Ni3Tb2Si5 (No. 72); r²SCAN; CIELAB lightness L*: 75; a* value: 0.00; b*: 0.00; metric chroma C*ab: 0.00